r²SCAN predicts that As4CdGa2Ge (#121) has an elastic constant C13 of 48.95 GPa, an elastic constant C33 of 97.81 GPa, an elastic constant C44 of 50.13 GPa, a Poisson's ratio (Hill average) of 0.257, a longitudinal speed of sound in a polycrystal of 4.677 km/s and a transverse speed of sound in a polycrystal of 2.676 km/s.